r²SCAN predicts that tetragonal In₅Sn₄Bi in P4/mmm, tetragonal has a DOS at the Fermi level of 0.49 per eV per atom.
r²SCAN predicts that Y2AuAl2 in C2/m has a DOS at the Fermi level of 0.51 per eV per atom.